Calculated properties

| Formula | System | Functional | Remark | Stable defect charge from VBM to CBM of amorphous In₃GaZn₂O₈ [e] |
|---|---|---|---|---|
| In_Al defect near the interface between amorphous Al₂O₃ and the amorphous In₃GaZn₂O₈ beneath it | interface 2, depth 1.1 Å into a-Al₂O₃, 4 oxygen neighbors | HISS | one site in one model; shallow levels aren't counted | 0.00 |
| carbon interstitial close to the amorphous HfO₂/amorphous In₃GaZn₂O₈ interface | 0.9 Å into the amorphous In3GaZn2O8 from interface 2, bonded to 3 O at charge +4, bonded to 1 In + 2 O at charge +2 | HSE06 | one site in one model; shallow levels aren't counted; includes a wider rearrangement of the stack; its depth differs with its charge | 4 |